Q: What does HSE12s give for tetragonal NaHgSbS$_{4}$ (I-4)?
A: The calculated bandgap is 2.82 eV.

Task: estimate the OFR2 result for L12 NbIr$_{3}$ (+3% uniaxial strain along [111]).
Answer: calculated bandgap 0.00 eV

Q: What does OFR2 give for AuSnBi (F-43m)?
A: The calculated bandgap is 0.00 eV.

Task: estimate the HSE06 result for rhombohedral CsBa$_{2}$TlI$_{6}$ (R3).
Answer: calculated bandgap 4.80 eV